DFT results

DD-PBE0 on HSE06 geometries predicts that the hydrogen–carbon complex (H_i–C_B) in zinc blende boron nitride (charge +1, spin 1/2, about C3v symmetry, nucleus: B with 4 N at 1.53 to 1.57 Å, 3.0 Å from the atom with the most spin, mean of 3 alike) has a ¹¹B Fermi contact term A_iso of -6.19 MHz, a b(¹¹B) (A∥ = a + 2b) of 1.14 MHz, a ¹¹B quadrupolar coupling constant CQ of -0.36 MHz and a net spin within the atom's Voronoi cell of -0.001 electrons.

r²SCAN+rVV10 gives aluminum and molybdenum co-doped o-HfO2 (Pbcn), dopant contents 12.5% Al and 6.25% Mo of cation sites (σ = 0, single SQS configuration, Hf26Al4Mo2O64) an ECN(O) of 2.7 and an average bond length lav of O of 2.030 Å.

LAK on r²SCAN geometries gives a hydroxyl's O at interstitial H (charge -1; with two electrons trapped on metals) in amorphous multicomponent oxide with In, Ga and Zn cations in a mole ratio of 10:1:1 (remark: such values missed their lab check; a learned potential made the glass; most sites may ionize in a larger cell; some sites aren't minima in HSE06; most sites include a lasting rearrangement of the glass; most sites are probably less stable than at charge +1) an absolute value of C_Q(¹⁷O), averaged over the 8 sites with 2 In + 1 Zn coordination of 5.78 MHz and a size of the quadrupole coupling C_Q of ¹⁷O, mean over the 10 sites where it's bonded to 3 In of 5.71 MHz.

r²SCAN+rVV10 gives an antiparallel bilayer of CdI2-type ZnBr2 with its upper layer shifted 1/6 of the cell's long diagonal from AbC CbA stacking (sites lettered from the bottom, anions in capitals, AbC AcB is at 1/3) (remark: not checked against measurements) a stacking energy with respect to AbC AcB of 33.14 meV per unit cell, a spacing of the atomic planes bounding the van der Waals gap of 3.619 Å and an out-of-plane potential difference (top minus bottom, in vacuum) of -0.3 mV.

ωB97M-V/SMD//B3LYP-D4 predicts that aqueous Hf–N bond cleavage by H2O2 (O–O bond intact) in the Hf(OH)3-NHHf(OH)3 cluster model of an oxidized hafnium nitride surface (1 M etchant, 3 more waters treated explicitly, bond from the metal to the incoming group forms first) (remark: this method missed its lab check; includes the metal's uptake of water; the metal may hold too few waters; forms with a further bridge, which can be much lower, were left out) has an electronic energy change from the separated reactants to the first transition state (forming the Hf-O bond) of -225.3 kJ mol⁻¹, an electronic energy ΔE of the second TS (transfer of H) measured from the separated reactants of -234.8 kJ mol⁻¹ and a third-step (H transfer) transition-state electronic energy relative to the reactants at infinite separation of -258.8 kJ mol⁻¹.

PBEsol ΔSCF on r²SCAN+rVV10 geometries predicts that a surface N atom (bonded to 2 H and Al, and to In of the adsorbate; accepting an H bond from N, donating 2 H bonds to N; 0.1 Å above the adsorbate-free surface's top heavy atom) beside intact adsorbed InMe3 on AlN(10-10) slab with each top Al terminated by a single NH2 and each top N by a single H (adsorption density 1.08 nm⁻²) (remark: its lab check passed, but had no case like this) has a BE(N 1s) relative to E_vac of the surface prior to adsorption (single-line experimental calibration) of 402.29 eV and a N 1s core-level shift with respect to the substrate line of 1.35 eV.

r2SCAN gives an O atom (bonded to 3 Zn at 1.84 to 1.92 Å) in amorphous GaZnO_x (Ga/Zn = 1/5) (pristine structure from quench run 4) (remark: such values missed their lab check; a learned potential made the glass) a ¹⁷O quadrupole coupling C_Q (eQV_zz/h) of 3.21 MHz and a quadrupole asymmetry parameter η of 0.19.

r²SCAN on HSE06 geometries predicts that the vacancy–magnesium complex (V_As–Mg_Ga) in gallium arsenide (charge +1, spin 1/2, about C3v symmetry, nucleus: As with 4 Ga at 2.44 to 2.47 Å, 6.01 Å from the atom with the most spin, mean of 3 alike) (remark: this charge is never the stable one; not fully relaxed; the isotropic part lacks core polarization; in a test radical the isotropic part was over 25% off the all-electron value) has an isotropic hyperfine coupling to arsenic-75 of 9.30 MHz and an axial component T of the As-75 hyperfine tensor (A∥ = a_iso + 2T) of 3.26 MHz.